DFT results

When the gas-phase abstraction Al(C2H5)3 + OH → Al(C2H4)(C2H5)2 + H2O is calculated with transition-state theory with Eckart tunneling on PW6B95-D3(BJ)//ωB97X-D3(BJ) (remark: in ωB97M-V at 300 °C it's limited by collisions, so only an upper bound; overstated, as the saddle lies below the reactants; the pair may be trapped as a complex), the log₁₀[k∞(100 °C)/(cm³ molec⁻¹ s⁻¹)] is -9.2, the log₁₀[k∞(200 °C)/(cm³ molec⁻¹ s⁻¹)] is -9.2, the log₁₀[k∞(300 °C)/(cm³ molec⁻¹ s⁻¹)] is -9.1 and the log₁₀[k∞(400 °C)/(cm³ molec⁻¹ s⁻¹)] is -9.1.
When a Ga atom (bonded to 4 O; 2.85 Å from the defect) at interstitial H (charge +1; as a hydroxyl; nearest metals Ga at 2.3 Å, Ga at 2.3 Å, Ga at 2.5 Å, Ga at 2.9 Å and In at 3.2 Å) in amorphous indium gallium oxide with an atomic In:Ga ratio of 1:1 is calculated with LAK on r2SCAN geometries (remark: such values missed their lab check; a learned potential made the glass), the NQCC C_Q for Ga-71 is -16.0 MHz.
We ran B2GP-PLYP-D3(BJ)//ωB97X-D3(BJ) on the gas-phase dissociative ionization e⁻ + CrO2Cl(NH2) → CrO2Cl + NH2⁺ + 2 e⁻ (remark: not checked against measurements; the double hybrid and the other functionals disagree; spin-contaminated) and found that its thermodynamic threshold energy at 0 K is 17.18 eV.
When an O atom (bonded to 4 Ga; to 2 Ga without the defect; 3.82 Å from the defect) at an O vacancy holding two H (charge 0; as two H on metals; the missing O was bonded to 3 Ga; nearest metals Ga at 1.6 Å, Ga at 2.2 Å, Ga at 3.1 Å, Zn at 3.2 Å and Ga at 3.3 Å) in amorphous Ga-Zn oxide (Ga:Zn = 2:1) is calculated with DFT (r2SCAN) (remark: not checked against measurements; a learned potential made the glass; with the core hole its sign may differ), the ΔEB(O 1s, initial state) with respect to the pristine-film O average is -0.14 eV and the O 1s binding energy shift without final-state effects, relative to the same atom in the absence of the defect is -0.31 eV.
We ran DD-PBE0 on fluorine substituting for oxygen in amorphous indium gallium zinc oxide (In:Ga:Zn = 2:3:1) (nearest neighbors of the original O atom: Ga (1.86 Å), Zn (2.05 Å), In (2.10 Å), In (2.30 Å)) (remark: a learned potential made the glass; not checked against measurements; one site in one model) and found that its (+1/-1) CTL below the CBM is -0.74 eV.
When the aqueous equilibrium N2H6²⁺ ⇌ N2H5⁺ + H⁺ (ligand, in any protonation state: hydrazine) is calculated with DLPNO-CCSD(T)/CBS//B3LYP-D4 plus ωB97M-V/SMD solvation with no outer waters and a literature proton hydration energy (remark: the same calculation in ωB97M-V/SMD missed its lab check; the method's mean absolute error on like measurements is 3.2 log units), the −log₁₀ Ka (T = 25 °C) is -12.0.
We ran PBE0-D3(BJ)//ωB97X-D3(BJ) on dissociative electron attachment to gas-phase WS2 yielding S⁻ and WS (remark: not checked against measurements; a ground state's spin is unsure) and found that its thermodynamic threshold energy at 0 K is 3.31 eV.
We ran HISS on Ni on Si's site in zinc-blende SiGe (space group F-43m) (an ordered alloy, net spin 1 μB at charge -1 and 2 μB at charge -2) (remark: the spin is unsure; such values missed their lab check) and found that its spectral width of the emission at T = 0 K (e⁻ capture, initial q = -1) is 0.10 eV.